First-principles data

At the PBE level, trigonal Al2 As3 Ga4 P3 (#156) (using the In4Al2P3As3 cell parameters) shows an elastic constant C44 of 31.00 GPa, a Poisson's ratio (Hill average) of 0.083, a longitudinal speed of sound in a polycrystal of 4.717 km/s, a transverse speed of sound in a polycrystal of 3.182 km/s and an elastic Debye temperature of 349.4 K.